| compound | system | functional | remark | thermochemical reaction threshold ΔE(0 K) [eV] |
|---|---|---|---|---|
| the gas-phase ion-pair formation e⁻ + ReO2Br → ReO2⁺ + Br⁻ + e⁻ | - | r2SCAN-D4//ωB97X-D3(BJ) | not checked against measurements; a ground state's spin is unsure | 10.06 |
| S(O)H2 + O⁺ + 2e⁻ channel in the electron ionization of gas-phase SO2H2 | - | B2GP-PLYP-D3(BJ)//ωB97X-D3(BJ) | not checked against measurements | 17.94 |
| gas-phase dissociative ionization e⁻ + ZnMe(CH2SiMe3) → Zn(CH2SiMe3) + CH3⁺ + 2 e⁻ | - | PBE0-D3(BJ)//ωB97X-D3(BJ) | not checked against measurements | 13.03 |
| the gas-phase dissociative ionization e⁻ + CHF2OCH3 → CH3OCF2 + H⁺ + 2 e⁻ | parent molecule: difluoromethyl methyl ether | CCSD(T)//ωB97X-D3(BJ) | - | 18.03 |
| electron-impact ion-pair formation from gas-phase CrO2F giving CrO2⁺ and F⁻ | - | r2SCAN-D4//ωB97X-D3(BJ) | not checked against measurements; the double hybrid and the other functionals disagree | 11.59 |
| NH2⁻ formation from gaseous Co(NH2)2 by electron-induced ion-pair dissociation, leaving Co(NH2)⁺ | - | CCSD(T)//ωB97X-D3(BJ) | not checked against measurements | 10.24 |
| the gas-phase ion-pair formation e⁻ + BCl2(OH2) → BCl2⁻ + H2O⁺ + e⁻ | - | ωB97M-V//ωB97X-D3(BJ) | not checked against measurements | 11.38 |
| CHF2CF2CF2 + H⁺ + 2e⁻ channel in the electron ionization of gas-phase CHF2CF2CHF2 | parent molecule: 1,1,2,2,3,3-hexafluoropropane | PBE0-D3(BJ)//ωB97X-D3(BJ) | - | 17.78 |
| gas-phase dissociative ionization e⁻ + SnH2(thf) → SnH2 + THF⁺ + 2 e⁻ | thf: tetrahydrofuran | CCSD(T)//ωB97X-D3(BJ) | not checked against measurements | 10.15 |
| electron-impact ion-pair formation from gas-phase GeH3(NCO) giving GeH2(NCO)⁺ and H⁻ | - | CCSD(T)//ωB97X-D3(BJ) | not checked against measurements | 10.63 |
| gas-phase dissociative ionization e⁻ + allyl → C2H3⁺ + CH2 + 2 e⁻ | parent molecule: allyl radical | ωB97M-V//ωB97X-D3(BJ) | not checked against measurements | 13.80 |
| gas-phase dissociative attachment (e + IrCl3(OH) → OH⁻ + IrCl3) | - | ωB97M-V//ωB97X-D3(BJ) | not checked against measurements | 0.68 |
| gas-phase dissociative ionization e⁻ + GeMe3(SMe) → GeMe2(SMe) + CH3⁺ + 2 e⁻ | - | ωB97M-V//ωB97X-D3(BJ) | not checked against measurements | 13.06 |
| SbCl + F⁺ + 2e⁻ channel in the electron ionization of gas-phase SbFCl | - | CCSD(T)//ωB97X-D3(BJ) | not checked against measurements | 21.68 |
| electron-impact ion-pair formation from gas-phase WF2Cl2 giving WF2Cl⁺ and Cl⁻ | - | ωB97M-V//ωB97X-D3(BJ) | not checked against measurements; a ground state's spin is unsure | 8.56 |
| dissociation of an isolated HNO molecule into NO and H⁻ upon capture of a free electron | - | ωB97M-V//ωB97X-D3(BJ) | not checked against measurements | 1.22 |